DFT results

With B3LYP-D4/C-PCM with 12 explicit outer waters, we obtain for the Hf(C₇H₄O₃)(OH)₄²⁻ ion in water solution (octahedral, singlet, ligand bound by 1 carboxyl O and 1 phenolic O; ligand, in any protonation state: salicylate) a mean bond length from Hf to the ligand's phenolic O of 2.127 Å, a mean bond length from Hf to the ligand's carboxyl O of 2.164 Å, a mean bond length from Hf to hydroxide of 2.091 Å, a number of hydrogen bonds donated to the outer waters of 2 and a number of hydrogen bonds accepted from the outer waters of 9.